formula	symmetry	case	theory	electronic density of states near the Fermi level (within about 0.2 eV) [states/eV per atom]
monoclinic Ni3Sn4(001) surface	C2/m	d_slab = 15.0 Å	PBEsol	0.563
TiPt3	-	(111)-cut slab, approx. thickness 9 Å, Pd instead of the outermost Pt	rVV10	0.660